Calculated properties

Calculations on the etch step *Ga + *OH + HBr(g) → *Ga-Br + H2O(g) (HBr turning OH into H2O) on GaN(0001) with three OH and one H2O per four top-layer Ga atoms, one on each (simulation cell with a 1.05 nm² cross-section parallel to the surface) with RPBE//r²SCAN+rVV10 (remark: not checked against measurements; the polar slab has an unscreened field; the surface is metastable, as it has a lower form) yield a lowest reaction energy found among the sites, separated reactants to separated products of -0.44 eV.
With r²SCAN, we obtain for Re_Si at the 90° Shockley partial in silicon (space group Fd-3m, No. 227) (Burgers vector 1/6⟨112⟩, line along ⟨110⟩, glide plane (111), core structure: glide set, with the double-period reconstruction, one defect per 15.4 Å of line) (remark: not checked against measurements) a 0/-1 charge-state transition energy at the dislocation core, referenced to the bulk valence band edge of 0.21 eV and a Fermi level above the bulk VBM at which the defect in the bulk changes between charge states 0 and -1 of 0.21 eV.
Calculations on Ag diffusing interstitially in zirconium diboride (space group P6/mmm, No. 191) with HSE06 on r²SCAN geometries (remark: not checked against measurements; a lower path may be missing; a hybrid on so coarse a k-mesh is unreliable in a metal) yield an in-plane migration barrier, (001) plane of 4.03 eV.
With ωB97M-V/SMD//B3LYP-D4, we obtain for the aqueous cleavage of the Ti-N bond of Ti(OH)3-NHTi(OH)3 (a cluster model of the oxidised surface of a nitride of Ti) by two HF (extra explicit H2O: 3, etchant: 1 mol/L, preassociated, pathway: metal binds incoming ligand first) (remark: this method missed its lab check; includes the metal's uptake of water; the metal may hold too few waters; forms with a further bridge, which can be much lower, were left out) a relative electronic energy of the pre-reactive complex (separated reactants set to zero) of -136.9 kJ mol⁻¹.